DFT results

LaYIrGa, (010) film, about 10 Å thick (on the ordered crystal's own axes), with Sn for the outermost Ga / HISS+SOC / calculated band gap 0.00 eV
monoclinic TiZrHfTe6 [Cm] / rev-vdW-DF2 / calculated band gap 0.00 eV
orthorhombic Co2NbScSb2 [Pmn2_1] / r²SCAN / calculated band gap 0.94 eV
monoclinic Au2La3Si4 [C2/m], (110)-oriented surface, 7.9 Å film / HSE12 / calculated band gap 0.00 eV
rhombohedral ordered Cd0.5Hg0.5O [R-3m], (11-20)-oriented surface, 3.5 Å film / HSE / calculated band gap 2.86 eV
tetragonal Ba2SrNBi [P4/mmm] / HSE / calculated band gap 0.27 eV
GaAl2P3 [C2221], (110) surface, 10.4 Å film / HSE / calculated band gap 1.47 eV
monoclinic Sn6Cu3Co [P2_1/c], (001)-oriented surface, 13.7 Å film / HSE / calculated band gap 0.00 eV